## marcasite-type NiSb2
r²SCAN+rVV10 results
formation enthalpy: -0.21 eV atom⁻¹
measured: formation enthalpy -74.1 kJ/mol (ε)

## CsOs2B2 (I4/mmm)
r²SCAN+rVV10 results
formation enthalpy: 0.08 eV atom⁻¹

## SrSc2Se4 (Pnma)
r²SCAN+rVV10 results
formation enthalpy: -2.09 eV atom⁻¹

## LaMgAlS4 (Ama2)
PBEsol results
formation enthalpy: -1.59 eV atom⁻¹

## trigonal RbNa3Th2P4 (P-3m1, No. 164)
r²SCAN+rVV10 results
formation enthalpy: -0.95 eV atom⁻¹

## rhombohedral KSiH3 (R3m, No. 160)
r²SCAN results
formation enthalpy: -0.16 eV atom⁻¹

## Li3Sr3Zn2P2 (R3m)
r²SCAN results
formation enthalpy: -0.73 eV atom⁻¹

## rhombohedral Ta2AsSe2 (R3m, No. 160)
r²SCAN+D4 results
formation enthalpy: -0.83 eV atom⁻¹